Simulation summary

K2PuCl6 in C2/m
functional: r²SCAN+rVV10
formation energy: -2.25 eV/atom